Simulation summary

* InGaAlBSb4 (Cm, No. 8), (010) slab, 10.7 Å film: r²SCAN electron affinity (EA) 4.14 eV
* carbon (R-3, No. 148), (10-11) slab, 7.1 Å film, hydrogen-capped: GGA-PBE electron affinity (EA) 0.42 eV
* ScIn2AlN4 (Cm), (010) surface, 6.8 Å film: GGA-PBE electron affinity (EA) 3.54 eV
* Si3N4, (0001) film, about 7 Å thick, with As for the outermost N: GGA-PBE electron affinity (EA) 4.10 eV
* Sn2GeSi (R3m), (11-20) surface, 4.3 Å film, hydrogen-capped: GGA-PBE electron affinity (EA) 3.18 eV
* Sr2MgH6 (P-3m1, No. 164), (10-10) slab, 14.1 Å film: GGA-PBE electron affinity (EA) 1.15 eV
* Sc2Sb2SeTe5 (Cm, No. 8), isolated sheet, 2 layers: PBE+D3(BJ) (remark: doubtful) electron affinity (EA) 4.80 eV
* MoSeTe (Pm, No. 6), isolated sheet, 2 layers: optB88-vdW (remark: doubtful) electron affinity (EA) 4.00 eV
* boron phosphide, isolated sheet: GGA-PBE electron affinity (EA) 4.23 eV
* boron antimonide (Fmm2, No. 42), isolated sheet, 1 layer: HSE06 electron affinity (EA) 4.14 eV
* Ge5SiAsP5, neutral As on the P site (site 3 of 5) in a sheet, 36-atom cell: GGA-PBEsol (remark: doubtful) electron affinity (EA) 4.04 eV
* RbLaO2 (R-3m, No. 166), (11-20) slab, 3.8 Å film: PBE+D3 electron affinity (EA) 1.15 eV
* tantalum(V) oxide (Cmmm, No. 65), (010) slab, 19.5 Å film: r²SCAN electron affinity (EA) 4.54 eV; vs observed: Ta2O5 (phase not stated): electron affinity 3.3 eV
* TaNbO5 (Cm), (010) surface, 5.8 Å film: vdW-DF-C09 electron affinity (EA) 3.74 eV
* GeSb2Se4 (R3m), sheet, 1 layer: rev-vdW-DF2 (remark: doubtful) electron affinity (EA) 4.97 eV
* bulk Janus 3R-MoSSe, isolated sheet, 1 layer: PBE+D3(BJ) (remark: doubtful) electron affinity (EA) 4.35 eV